a mean-field microkinetic model on RPBE//rev-vdW-DF2 (worse than guessing on published processes) run on thermal ALD cycle Mo(PF₃)₆ / purge / (CH₃)₃CNH₂ / purge for Mo on Mo(110), doses: 10 Pa for 2 s then 100 Pa for 10 s, with 5 s purges (remark: this model missed its lab check; no growth of Mo; that may be false, as this functional puts deposition too far uphill) finished: net per-cycle Mo growth at 100 °C = 0.00 atoms/nm²
a mean-field microkinetic model on rev-vdW-DF2 (worse than guessing on published processes) run on thermal ALD, film: Mo₃Si, starting surface: Mo₃Si(110), Si-terminated, pulse sequence: MoI₄, SiH₃CH₃, doses: 10 Pa for 2 s then 100 Pa for 10 s, with 5 s purges (remark: this model missed its lab check; growth from the precursor alone may be false; saturation is unsure, as dense layers rebuild the surface; no growth of Mo3Si, with solid C favoured; that may be false, as this functional puts deposition too far uphill) finished: net per-cycle Mo growth at 300 °C = 0.00 atoms/nm², net per-cycle Si growth at 300 °C = 0.00 atoms/nm², net per-cycle Mo growth at 400 °C = 0.00 atoms/nm², net per-cycle Si growth at 400 °C = 0.00 atoms/nm²